Task: estimate the DFT (PBEsol) result for the band of the antisymmetric C-H stretch of CH3 bonded to N (the higher in wavenumber of 2 such; 3 modes per cell) at the reacting site before the step O-H* + O-Hf(NEtMe)3* → (O)2Hf(NEtMe)2* + HNEtMe (earlier: Hf(NEtMe)4 binds at O-H and loses NEtMe as HNEtMe) on a-SiO2 (4.1 OH/nm²) (simulation cell of 1.5 nm²) (remark: not checked against measurements; one small patch, and a learned potential made the glass).
Answer: integrated IR absorption intensity per cell, polarised along the surface normal 6.0 km/mol

Q: What does r2SCAN+rVV10 give for the band of the symmetric Si-H stretch of SiH3 bonded to Si (one mode per cell) at the reacting site after the step SiH4(g) → SiH3* + H* (at the two atoms of one dimer (bare Si and bare Si)) on clean Si0.25Ge0.75(001)-2×1 (simulation cell of 2.5 nm²) (remark: not checked against measurements; this method's intensities are noisy on Si and Ge, and weak ones by twofold or more; the product may have lower forms)?
A: The integrated IR absorption intensity per cell, polarised along the surface normal is 6.6 km/mol.